Computed values

We ran PBEsol ΔSCF on r²SCAN+rVV10 geometries on a C atom (in C3H9Si; bonded to 3 H and Si; one of 3 alike) of the adsorbed product of the step SiMe3Cl → SiMe3* + Cl* on clean Si(100)-p(2×2) surface with asymmetric dimers (coverage 0.85 per nm²) (remark: its lab check passed, but had no case like this; the product may have lower forms) and found that its C 1s binding energy (referenced to the vacuum level of the adsorbate-free surface, calibrated to one measured line) is 289.00 eV.
We ran PBEsol ΔSCF on r²SCAN+rVV10 geometries on a C atom (in C6H17N2OZr; bonded to 3 H and N; C-N 1.45 Å) of the adsorbed product of the step O-Zr(NEtMe)3* + H2O → O-Zr(NEtMe)2(OH)* + HNEtMe (earlier: Zr(NEtMe)4 binds at O-H and loses NEtMe as HNEtMe) on α-cristobalite SiO2(101) slab with single (Q3) silanols at a coverage of 4.9 nm⁻² (coverage 0.61 per nm²) (remark: its lab check passed, but had no case like this; the product may have lower forms) and found that its C 1s binding energy (referenced to the vacuum level of the adsorbate-free surface, calibrated to one measured line) is 291.10 eV.
When a C atom (in C2H5O; bonded to 2 H, O and C) of reacted Si(OEt)4 (split into C6H15O3Si (on Mo and O) and C2H5O (on Mo)) on Mo(110) slab with a p(2×1) array of O adatoms in threefold-coordinated hollows (½ monolayer) (coverage 0.89 per nm²) is calculated with PBEsol ΔSCF on r²SCAN+rVV10 geometries (remark: its lab check passed, but had no case like this; other products may be lower), the C 1s core-level binding energy (CLBE, Fermi-level reference, aligned to one measured peak) is 286.10 eV.
When a C atom (bonded to 2 H, N and C) of intact adsorbed BuNH2 on amorphous Al2O3 with 7.2 OH per nm² (coverage 0.90 per nm²) is calculated with HSE06 ΔSCF on r²SCAN+rVV10 geometries (remark: one small patch, and a learned potential made the glass; the surface is metastable, as it has a lower form), the C 1s binding energy (referenced to the vacuum level of the adsorbate-free surface, calibrated to one measured line) is 291.77 eV.
When a C atom (in C3H7Cl2Si; bonded to 2 H, C and Si) of reacted Si(nPr)Cl3 (split into C3H7Cl2Si (on Hf and O) and Cl (on Hf)) on hydroxylated monoclinic HfO2(-111), with 2.3 terminal OH and 2.3 bridging OH per nm² (coverage 0.76 per nm²) is calculated with HSE06 ΔSCF on r²SCAN+rVV10 geometries (remark: its lab check passed, but had no case like this; other products may be lower), the C 1s binding energy (referenced to the vacuum level of the adsorbate-free surface, calibrated to one measured line) is 289.34 eV.
When a C atom (bonded to 3 H and Al, and to Rh of the surface; one of 2 alike) of intact adsorbed AlMe3 on clean Rh(111) surface (coverage 1.01 per nm²) is calculated with PBEsol ΔSCF on r²SCAN+rVV10 geometries (remark: its lab check passed, but had no case like this), the C 1s core-level binding energy (CLBE, Fermi-level reference, aligned to one measured peak) is 283.68 eV.
We ran r²SCAN ΔSCF on r²SCAN+rVV10 geometries on a C atom (bonded to 3 H and Al; one of 2 alike) of intact adsorbed AlHMe2 on Ru(0001), with a quarter layer of O in hcp hollows (2×2) (coverage 0.99 per nm²) (remark: its lab check passed, but had no case like this; partly dissociated, with a bond stretched by over 18%; at best metastable, as a reacted form is lower) and found that its C 1s core-level binding energy (CLBE, Fermi-level reference, aligned to one measured peak) is 282.60 eV.
We ran RPBE ΔSCF on r²SCAN+rVV10 geometries on a C atom (in C9H17N2Zr; bonded to H, 2 C and Zr; one of 5 alike) of reacted ZrCp(NMe2)3 (split into C9H17N2Zr (on Ir) and C2H6N (on Ir)) on clean Ir(111) surface (coverage 0.98 per nm²) (remark: its lab check passed, but had no case like this; other products may be lower; a charge-transfer final state, so the main line may lie higher) and found that its C 1s core-level binding energy (CLBE, Fermi-level reference, aligned to one measured peak) is 284.63 eV.